{"formula": "Ti-Ga compound TiGa2", "sg": "I41/amd", "xc": "Meep, on r2SCAN", "wire-grid polarisation extinction ratio for 193 nm light [dB]": 19.6, "optical transmission through the wire-grid polarizer (WGP) at 193 nm [%]": 41}
{"formula": "Mg-Pd-Au compound Mg3Pd4Au", "sg": "Cmmm", "xc": "DFT (r2SCAN)", "G [GPa]": 50, "elastic modulus (E) [GPa]": 132}
{"formula": "Sr6Nb2O11", "sg": "P1", "xc": "DFT (r2SCAN)", "formation energy from the elements [eV/atom]": -3.15}
{"formula": "cesium indium sulfide (CsIn5S8)", "sg": "C2/m", "xc": "derived from AMSET without the carriers' screening of phonons (r2SCAN's bands fitted to HSE06's, with spin-orbit coupling), and from the phonons' Boltzmann equation (r2SCAN+rVV10)", "n-type zT_max at 600 K with κ_lat extrapolated from 300 K": 0.239}
{"formula": "Th4Ge3S", "sg": "R-3m", "xc": "DFT (r2SCAN)", "intermediate principal plasma energy normalized to the largest": 1, "solar absorptance of a flat surface [%]": 55, "luminous transmittance in daylight (10 nm film) [%]": 32, "negative of the ratio of the real to the imaginary part of the permittivity at 633 nm": 0.00, "power reflection coefficient at 633 nm [%]": 42, "variation of reflectance R with polarisation at 633 nm [points]": 0}
{"formula": "nickel sulfate", "sg": "Cmcm", "xc": "Boltzmann equation in the hybrid HSE06", "remark": "without scattering by spins", "lattice thermal conductivity anisotropy ratio κ_max/κ_min at room temperature (BTE, HSE06)": 1.43, "lattice contribution to the thermal conductivity at room temperature, minimized over direction (Boltzmann equation, HSE06 hybrid functional) [W m⁻¹ K⁻¹]": 6.52, "average lattice thermal conductivity at room temperature from the Boltzmann transport equation (HSE06) [W m⁻¹ K⁻¹]": 7.82}
{"formula": "cesium barium niobium sulfide (CsBaNbS4)", "sg": "P21/m", "xc": "DFT (r2SCAN)", "net magnetic moment μ [μB per atom]": 0.00}
{"formula": "lithium silver oxide (LiAg3O4)", "sg": "P-43n", "xc": "Boltzmann equation in r2SCAN", "remark": "without scattering by electrons; metallic, and in good metals electrons carry most of the heat; the lattice part leaves out scattering by electrons, so may be too high", "ratio of maximum to minimum directional lattice thermal conductivity at room temperature from the Boltzmann transport equation with the r2SCAN functional": 1.00, "smallest principal value of the lattice thermal conductivity tensor at room temperature calculated with the r²SCAN functional [W m⁻¹ K⁻¹]": 7.10, "average lattice thermal conductivity at room temperature from the Boltzmann transport equation with r2SCAN [W m⁻¹ K⁻¹]": 7.07}
{"formula": "InTeS2", "sg": "R-3m", "xc": "DFT (r2SCAN)", "calculated density [g cm⁻³]": 4.98, "energy relative to competing phases [meV/atom]": 99, "cohesive energy of the solid [eV/atom]": 3.02, "density of states at the Fermi level [per eV per atom]": 0.35}
{"formula": "HfZrGe4", "sg": "Amm2", "xc": "the bands' velocities (r2SCAN, with PBEsol's spin-orbit correction)", "ħω_p (r2SCAN, incl. any SOC correction) [eV]": 3.53}
{"formula": "Ga2VO4", "sg": "Imma", "xc": "r2SCAN+U", "maximum on-site magnetic moment [μB]": 2.15, "J_s [T]": 0.00, "magnitude of the spin polarisation of the Fermi-level density of states [%]": 0.00, "min(E_non-FM) − E_FM [meV per magnetic atom]": -119}
{"formula": "Bi3Te2Se2", "sg": "C2/m", "xc": "r2SCAN+rVV10", "net magnetic moment μ [μB per atom]": 0.00}
{"formula": "titanium tin nitride (Ti2SnN)", "sg": "P63/mmc", "xc": "DFT (r2SCAN)", "calculated density [g cm⁻³]": 6.54, "energy relative to competing phases [meV/atom]": 9, "cohesive energy of the solid [eV/atom]": 5.50, "density of states at the Fermi level [per eV per atom]": 0.71}
{"formula": "magnesium tin oxide (Mg2Sn3O8)", "sg": "P63mc", "xc": "DFT (r2SCAN)", "formation energy from the elements [eV/atom]": -2.15}
{"formula": "scandium tantalum nitride (Sc4TaN5)", "sg": "Immm", "xc": "DFT (r2SCAN)", "net magnetic moment μ [μB per atom]": 0.00}
{"formula": "yttrium nickel zinc germanide (Y3NiZn3Ge2)", "sg": "P-62m", "xc": "r2SCAN with the coupling to phonons", "electronic heat capacity coefficient calculated with r2SCAN, after any correction for spin-orbit interaction [mJ/(mol K²)]": 10.38}